Computed values

Compound  Symmetry  Method  E_f [eV per atom]
Ca2Ir4ZnSn3  No. 115  PBEsol  -0.39